| Compound | Space group | System | Functional | Remark | Result |
|---|---|---|---|---|---|
| tungsten silicide (W2Si) | Fddd | (010) surface plane, film 4.2 angstroms in thickness | r2SCAN | - | mean nearest-neighbour distance 2.497 Å; film thickness t from the outermost nuclear positions 2.803 Å; minimum nearest-neighbour distance 2.441 Å |
| LaIrSiP | P4/nmm | neutral Si-on-Ir antisite, 32-atom cell, from the pure elements | rSCAN | doubtful: it includes the strain energy of another functional's geometry | ΔEf 2.52 eV |